Within r²SCAN+U, tetragonal TiSnVO$_6$ (No. 102) is found to have an atomic volume of 10.8 Å^3/atom.
rhombohedral Ta$_2$InC (No. 166) was studied in r²SCAN, where its atomic volume equals 16.3 Å^3/atom.
Within r²SCAN, monoclinic SmNbO$_4$ is found to have an atomic volume of 12.9 Å^3/atom.
triclinic Ta$_{48}$Ge$_{15}$Sb (No. 1) was studied in r²SCAN, where its atomic volume equals 17.4 Å^3/atom.